Computed values

Interstitial Ca in diamond cubic Si [Fd-3m] (charge 0, spin 1, about C3v symmetry, nucleus: Si with 4 Si at 2.31 to 2.49 Å and 1 Ca at 2.56 Å, 2.56 Å from the atom with the most spin, mean of 3 alike) was studied in DD-PBE0 on HSE06 geometries (remark: probably depends on the cell's size), where its net spin on the atom (in its Voronoi cell) equals 0.030 electrons.

A Li-for-Al substitution in rhombohedral lanthanum aluminium oxide (with the pure elements as reservoirs) was studied in rev-vdW-DF2 with HSE06 band edges (remark: not checked against measurements), where its formation energy with Fermi level in mid gap equals 3.63 eV and its most stable charge with Fermi level in mid gap equals -2 e.